When Hg₂TeS in P1, #1 is calculated with r²SCAN (remark: doubtful: it includes the strain energy of another functional's geometry), the formation energy is -0.1 eV/atom.
We ran PET-OMat-S (machine-learned potential) on CrIrCo₂ in Cmcm, #63 and found that its formation energy is -0.1 eV/atom.
When PbSnS2 in P21/c is calculated with BEEF-vdW (remark: doubtful: it includes the strain energy of another functional's geometry), the formation energy is -0.6 eV/atom.
We ran PET-MAD-S 1.6 (machine-learned potential) on Nb₅GaSn₂ in C2/c, #15 and found that its formation energy is -0.3 eV/atom.